Simulation summary

| formula | symmetry | theory | remark | result |
|---|---|---|---|---|
| Mg2Ga2TeS4 | P-3m1 | Boltzmann equation in r2SCAN+rVV10 | without scattering by electrons; metallic, and in good metals electrons carry most of the heat; the lattice part leaves out scattering by electrons, so may be too high | r2SCAN+rVV10 anisotropy ratio (max/min) of the lattice thermal conductivity at 300 K 7.4; 300 K lattice thermal conductivity (LTC) in the lowest-κ direction from r2SCAN Boltzmann transport calculations 1.10 W/(m·K); BTE-calculated mean phonon thermal conductivity κ_ph at 300 K using the r²SCAN functional 5.76 W/(m·K) |
| CrSeCl | Pmmn | Boltzmann equation in r2SCAN+rVV10 | without scattering by spins | r2SCAN+rVV10 anisotropy ratio (max/min) of the lattice thermal conductivity at 300 K 21.8; 300 K lattice thermal conductivity (LTC) in the lowest-κ direction from r2SCAN Boltzmann transport calculations 1.15 W/(m·K); BTE-calculated mean phonon thermal conductivity κ_ph at 300 K using the r²SCAN functional 13.05 W/(m·K) |
| FeGa2S4 (iron thiogallate) | P-3m1 | Boltzmann equation in r2SCAN+rVV10 | without scattering by spins | r2SCAN+rVV10 anisotropy ratio (max/min) of the lattice thermal conductivity at 300 K 5.83; 300 K lattice thermal conductivity (LTC) in the lowest-κ direction from r2SCAN Boltzmann transport calculations 1.93 W/(m·K); BTE-calculated mean phonon thermal conductivity κ_ph at 300 K using the r²SCAN functional 8.13 W/(m·K) |
| InAsTe3 | P21/m | Boltzmann equation in r2SCAN+rVV10 | without scattering by electrons | r2SCAN+rVV10 anisotropy ratio (max/min) of the lattice thermal conductivity at 300 K 3.38; 300 K lattice thermal conductivity (LTC) in the lowest-κ direction from r2SCAN Boltzmann transport calculations 0.47 W/(m·K); BTE-calculated mean phonon thermal conductivity κ_ph at 300 K using the r²SCAN functional 1.11 W/(m·K) |
| Cu2InTe3 | Cc | Boltzmann equation in r2SCAN+rVV10 | without scattering by electrons; metallic, and in good metals electrons carry most of the heat; the lattice part leaves out scattering by electrons, so may be too high | r2SCAN+rVV10 anisotropy ratio (max/min) of the lattice thermal conductivity at 300 K 1.05; lattice thermal conductivity along the least conductive direction at 300 K (dispersion-corrected r2SCAN) 8.21 W/(m·K); BTE-calculated mean phonon thermal conductivity κ_ph at 300 K using the r²SCAN functional 8.40 W/(m·K) |
| Ge2Te3 | P-31m | Boltzmann equation in r2SCAN+rVV10 | without scattering by electrons | r2SCAN+rVV10 anisotropy ratio (max/min) of the lattice thermal conductivity at 300 K 2.55; 300 K lattice thermal conductivity (LTC) in the lowest-κ direction from r2SCAN Boltzmann transport calculations 0.93 W/(m·K); BTE-calculated mean phonon thermal conductivity κ_ph at 300 K using the r²SCAN functional 1.89 W/(m·K) |
| Gd2SnI2 | P-3m1 | Boltzmann equation in r2SCAN+rVV10 | without scattering by spins | r2SCAN+rVV10 anisotropy ratio (max/min) of the lattice thermal conductivity at 300 K 7.2; 300 K lattice thermal conductivity (LTC) in the lowest-κ direction from r2SCAN Boltzmann transport calculations 0.70 W/(m·K); BTE-calculated mean phonon thermal conductivity κ_ph at 300 K using the r²SCAN functional 3.58 W/(m·K) |
| Mg2CdSe3 | Cc | Boltzmann equation in r2SCAN+rVV10 | - | r2SCAN+rVV10 anisotropy ratio (max/min) of the lattice thermal conductivity at 300 K 1.16; lattice thermal conductivity along the least conductive direction at 300 K (dispersion-corrected r2SCAN) 4.95 W/(m·K); mean relative phonon linewidth at 300 K (dispersion-corrected r2SCAN) 1.0 %; BTE-calculated mean phonon thermal conductivity κ_ph at 300 K using the r²SCAN functional 5.30 W/(m·K) |